First-principles data

Formula & Symmetry & System & Functional & Remark & Result & expt. \\
\hline
Al3P2As & P1 & Ge substituting for As (site 1 of 2), 1 in 4 & PBE & - & cell length a 3.909 angstrom; b-axis length 6.882 angstrom; lattice parameter c 10.51 angstrom; average distance from the dopant site to its 4 nearest neighbors 2.478 angstrom; change in cell volume per atom 0.420 % & - \\
WZrS₃Se & P3m1, No. 156 & - & r2SCAN+D3(BJ) & - & average DOS within approximately ±0.4 eV of the Fermi level 0.193 states/eV per atom & - \\
RuNiAl₂ & Fm3̄m, No. 225 & - & rev-vdW-DF2 & - & average DOS within approximately ±0.4 eV of the Fermi level 0.379 states/eV per atom & - \\
VMoN₂ & P6̄m2, No. 187 & (112̄0) surface plane, 4.2 Å film & LDA & - & average DOS within approximately ±0.2 eV of the Fermi level 0.763 states/eV per atom & - \\
rhombohedral BiFeO3 & R3c & - & PBE & not the ground state; doubtful & net spin moment 0.89 μB/atom & BiFeO3 (perovskite): saturation moment per atom 0.01 μB (in a saturating field, 5 K, weak ferromagnetism of canted antiferromagnet, epitaxial film, SQUID magnetometry) \\
AgGaOS & Pmm2, No. 25 & - & LDA & doubtful & average DOS within approximately ±0.4 eV of the Fermi level 0.118 states/eV per atom & - \\
Ga2Al3AsSb4 & Imm2 & (100) surface, 6.5 Å film & LDA & doubtful: the gap is so narrow that the bands may be crossed or inverted & theoretical band gap E_g 0.02 eV & - \\
ordered Sn₀.₇₅Ge₀.₂₅O₂ & Pmmm, No. 47 & neutral O vacancy (site 4 of 4), 24-atom cell, from the pure elements & SevenNet-l3i5+D3(BJ) (machine-learned potential) & - & E_form 4.35 eV & - \\
TaIrSi & Pnma & (010) surface, 7.6 Å film & MACE-MPA-0 (machine-learned potential) & - & specific surface energy 2.81 J/m² & - \\
ordered NbAs₀.₅P₀.₅ & Imm2, No. 44 & (010) surface plane, 8.5 Å film & PBEsol & - & average DOS within approximately ±0.2 eV of the Fermi level 0.721 states/eV per atom & - \\
ordered W₀.₅Mo₀.₅SSe & Cm, No. 8 & 2D form, 2 layers & HSE06@PBE & doubtful & electron affinity χ 3.26 eV & - \\
Cd4MgZnSe2Te4 & P3m1 & - & AM05 & doubtful: it includes the strain energy of another functional's geometry & energy of mixing ΔE_mix (reference states: Cd₂ZnSeTe₂ and Cd₂MgSeTe₂, both in space group P3m1) -20.41 meV atom⁻¹ & - \\
ordered Rb₀.₅K₀.₅Cl & R3̄m, No. 166 & (112̄0) surface plane, 4.5 Å film & PBE0@PBE & - & theoretical smallest direct gap 6.525 eV & - \\
CoCuAl & F4̄3m, No. 216 & (110) surface plane, 5.8 Å film & optB86b-vdW & doubtful: it includes the strain energy of another functional's geometry & specific surface energy 1.65 J/m² & - \\
Cd₃Ga₂SnO₈ & Cm, No. 8 & - & LDA & - & average distance from Ga to its 5 nearest neighbors 1.936 angstrom & - \\
wurtzite BP & P63mc & neutral H interstitial, 72-atom cell & r2SCAN0 & doubtful & total spin magnetic moment of the cell 1 μ_B & - \\
ordered Ge₀.₅Si₀.₅O₂ & P2₁/c, No. 14 & (001) surface plane, 9.4 Å film & PW91 & - & ionization potential 7.11 eV & - \\
ThNiIn & P6̄2m, No. 189 & - & PBEsol & - & heat of formation -0.50 eV/atom & - \\
Cr2GaC MAX phase & P63/mmc & (10-10) surface, 12.3 Å film & r2SCAN & - & average DOS within approximately ±0.2 eV of the Fermi level 0.602 states/eV per atom; degree of spin polarisation around E_F 6.88 %; largest single-site spin moment (m_max) 2.258 μ_B & - \\
ordered Zn₀.₅Cd₀.₅O & P4/mmm, No. 123 & (110) surface plane, 9.0 Å film & r2SCAN & - & average nearest-neighbor distance ⟨d_NN⟩ 2.163 angstrom; film thickness measured between the outermost atomic centers 6.986 angstrom; minimum distance between any two atoms 2.061 angstrom & - \\
LaSnPb₂ & P4/mmm, No. 123 & - & PBEsol & doubtful: the average over energy may be far from the value at the Fermi level itself, and can even change the other way & average DOS within approximately ±0.4 eV of the Fermi level 0.624 states/eV per atom & - \\
ordered Cs₀.₅K₁.₅AgBi & Pm, No. 6 & - & r2SCAN & doubtful: it includes the strain energy of another functional's geometry & heat of formation -0.41 eV/atom & - \\
PbS & - & slab cut parallel to the (001) plane, about 12 Å thick & rVV10 & - & cell length a 4.174 angstrom; average nearest-neighbor distance ⟨d_NN⟩ 2.821 angstrom; separation of the outermost nuclei along the surface normal 9.004 angstrom & - \\
In₃As₂Sb & P3m1, No. 156 & - & PBEsol & - & cell length a 4.411 angstrom; lattice parameter c 10.81 angstrom; density ρ 5.617 g/cm³; average nearest-neighbor distance ⟨d_NN⟩ 2.664 angstrom; minimum distance between any two atoms 2.629 angstrom & - \\